Simulation summary

PtPd14Bi (space group Amm2, orthorhombic), v_Pd^× defect (site 5 of 7), calculated in a cell of 32 atoms
functional: r2SCAN
electronic DOS in a window of about ±0.4 eV centered on the Fermi energy: 1.412 states/eV per atom

In4N3As (space group P3m1)
functional: r2SCAN
a-axis length: 3.687 angstrom
unit-cell edge length c: 12.41 angstrom

Ca2Bi2O7 (space group Imma, orthorhombic), Mo_Bi defect (site 2 of 2), 1 of 8 replaced
functional: r2SCAN
calculated maximum gap around the Fermi energy: 1.110 eV
calculated gap between the highest occupied and lowest unoccupied levels: 0.000 eV

Hf2Cr3Al (space group R-3m), Zn substituting for Al, 1 in 4
functional: AM05
remark: doubtful: it includes the strain energy of another functional's geometry
substitution energy: 0.61 eV

orthorhombic Cu2GeSe3, Pd_Cu defect, 1 of 10 replaced
functional: PBEsol+DMFT
maximum PM-phase persistent d-shell moment: 0.120 μB
maximum equal-time d-shell moment: 0.743 μB

Fr4K2ICl5 (space group P-3m1, trigonal)
functional: HSE06
enthalpy of formation: -1.94 eV atom⁻¹

Ca2Pd3 (space group P4/mbm, tetragonal)
functional: HSE06
remark: doubtful
electronic DOS in a window of about ±0.2 eV centered on the Fermi energy: 0.260 states/eV per atom

(010)-oriented Zr2AlSi2 surface (space group C2/c, monoclinic), film thickness 7.8 Å
functional: r2SCAN
calculated band gap E_g: 0.00 eV

(110)-oriented NaBa2RuO6 surface (space group Fm-3m, cubic), film thickness 8.7 Å
functional: HSE06
remark: doubtful: it includes the strain energy of another functional's geometry
surface energy per unit area: 0.44 J m-2

SiC2N4 (space group Pn-3m, cubic), Cd_Si defect, 1 of 4 replaced
functional: LDA
remark: doubtful: it includes the strain energy of another functional's geometry
substitution energy: 6.53 eV

NaScP2S6 (space group Fdd2, orthorhombic), Zr_Sc defect, 1 of 4 replaced
functional: optPBE-vdW
M_tot per cell: 0.998 μB
largest on-site spin moment: 0.511 μB

ScZrRh2 (space group Fm-3m, cubic)
functional: PET-OMat-S (machine-learned potential)
remark: without LO-TO splitting
highest Γ-point phonon frequency: 235 1/cm